{"compound": "Y12Cu5In", "space_group": "No. 71", "system": "(111) surface", "method": "DFT-r2SCAN", "surface energy σ [J/m²]": 1.16}
{"compound": "Ti6PtBi", "space_group": "No. 200", "system": "(201) surface", "method": "DFT-r2SCAN", "surface energy σ [J/m²]": 1.83}
{"compound": "Nb3Sb", "space_group": "No. 223", "system": "(210) surface", "method": "DFT-r2SCAN", "surface energy σ [J/m²]": 2.16}
{"compound": "HfNiSi2", "space_group": "No. 129", "system": "(113) surface, spin-paired calculation", "method": "DFT-r2SCAN", "surface energy σ [J/m²]": 1.78}
{"compound": "VO2 (vanadium dioxide)", "space_group": "No. 5", "system": "(60-1) surface", "method": "DFT-r2SCAN", "surface energy σ [J/m²]": 0.89}
{"compound": "Th2Cu2Tl", "space_group": "No. 65", "system": "(061) surface", "method": "DFT-r2SCAN", "surface energy σ [J/m²]": 1.21}
{"compound": "MgMoN2", "space_group": "P63/mmc", "system": "(10-13) surface", "method": "DFT-r2SCAN", "surface energy σ [J/m²]": 2.78}
{"compound": "Ta3W13", "space_group": "No. 221", "system": "(211) surface", "method": "DFT-r2SCAN", "surface energy σ [J/m²]": 3.71}